BaNiSnGe2 [I4mm]
functional: rMS-RPBEl
theoretical E_g: 0.0 eV